First-principles data

formula, system, method, remark, electron injection barrier shift (positive = EWF increase) [eV]
H on O's site in a stack of monoclinic HfO2(010) between TiN(001) electrodes with 7.5 more O per nm², "2.0 Å from the electrode's outer plane at interface 1, at a site bonded to 1 Hf + 1 Ti, 9.4×10¹³ per cm²", r2SCAN, one site in one model; the defect moves or rebonds away from this site; includes a wider rearrangement of the stack; another form of the defect shifts it differently; only its sign was checked against measurements, -0.07
Mo-site Si in the Mo(110)/a-Al2O3/Mo(110) junction enriched in O by 6.2 atoms/nm², "in the electrode's outer plane at interface 1, at a site bonded to 6 Mo + 3 O, 8.9×10¹³ per cm²", LAK, one site in one model; only its sign was checked against measurements, 0.22
Al on W's site in a stack of orthorhombic Hf0.5Zr0.5O2 between W(001) electrodes with 6.0 more O per nm², "in the electrode's outer plane at interface 1, at a site bonded to 2 O + 6 W, 7.5×10¹³ per cm²", PBEsol, one site in one model; only its sign was checked against measurements, -0.11
interstitial F in a stack of orthorhombic Hf0.5Zr0.5O2 between TiN(111) electrodes with 5.6 more O per nm², "1.6 Å inside the electrode from interface 1, 6.3×10¹³ per cm²", PBEsol, one site in one model; the defect moves or rebonds away from this site; the oxide holds a little charge at the Fermi level; only its sign was checked against measurements, 0.07
O on N's site in a stack of amorphous HfO2 between TaN(001) electrodes, "4.5 Å inside the electrode from interface 1, at a site bonded to 6 Ta, 8.0×10¹³ per cm²", LAK, one site in one model; only its sign was checked against measurements, 0.02
interstitial Cl in a stack of monoclinic ZrO2(010) between TiN(001) electrodes with 5.5 more O per nm², "2.3 Å from the electrode's outer plane at interface 1, 9.2×10¹³ per cm²", PBEsol, one site in one model; only its sign was checked against measurements, 0.06
interstitial H in a stack of amorphous HfO2 between Pt(111) electrodes, "3.0 Å inside the electrode from interface 1, 9.9×10¹³ per cm²", LAK, one site in one model; run without spin; only its sign was checked against measurements, 0.02
O on C's site in a stack of monoclinic HfO2(001) between Ti3AlC(001) electrodes, "2.1 Å inside the electrode from interface 1, at a site bonded to 6 Ti, 7.5×10¹³ per cm²", r2SCAN, one site in one model; only its sign was checked against measurements, 0.03
N on O's site in a stack of monoclinic HfO2(010) between Mo(110) electrodes with 5.6 more O per nm², "1.7 Å from the electrode's outer plane at interface 1, at a site bonded to 2 Hf + 1 Mo, 9.4×10¹³ per cm²", PBEsol, one site in one model; only its sign was checked against measurements, 0.04
W vacancy in a stack of monoclinic HfO2(010) between W(110) electrodes with 5.6 more O per nm², "in the electrode's outer plane at interface 1, at a site bonded to 1 O + 10 W, 9.4×10¹³ per cm²", PBEsol, one site in one model; only its sign was checked against measurements, -0.08
interstitial O in a stack of amorphous Al2O3 between W(110) electrodes, "3.5 Å inside the electrode from interface 1, 8.8×10¹³ per cm²", PBEsol, one site in one model; only its sign was checked against measurements, -0.01